Calculated properties

* LaCuO2(01-12) (R-3m) on LaCuOS(102) (P4/nmm): r2SCAN+rVV10 with HSE06 band edges valence offset (film less substrate) -1.27 eV, conduction offset (film less substrate) -0.306 eV
* MgB2O4 (space group C2/c): HSE06 calculated band gap 8.75 eV
* NiTe2 contact to 1L arsenene: r2SCAN+rVV10 unrelaxed work of separation 0.284 J/m², spacing 3.36 Å, work function of the contact 4.65 eV, change of vacuum level on adding the sheet -0.175 eV
* AlP(110) (F-43m) on SnS(100) (Pnma): r2SCAN+rVV10 with HSE06 band edges valence offset (film less substrate) -0.478 eV, conduction offset (film less substrate) 0.558 eV